r2SCAN+rVV10 gives La$_{5}$PSe$_{4}$ (I4/mmm, tetragonal) (remark: metallic, and in good metals electrons carry most of the heat) a Pugh's ductility index (B/G) of 1.96, a longitudinal wave velocity of 4.56 km s⁻¹, a speed of sound (transverse waves) of 2.51 km s⁻¹, a mean sound velocity v$_{m}$ of 2.80 km s⁻¹, a Debye temperature of 274 K and a minimum lattice contribution to the thermal conductivity of 0.58 W/mK.